Calculated properties

Compound  Symmetry  Method  Calculated band gap of the insulating spin channel [eV]
TlCuOsBr6  P312  r²SCAN+rVV10  1.87
GaBa$_2$F$_8$  P$\bar{1}$, triclinic  DFT-r2SCAN  7.95
GaSrTeO$_6$  P$\bar{3}$1c, trigonal  DFT-r2SCAN  4.35
Mn5S8  C2/m  DFT-r2SCAN  0.50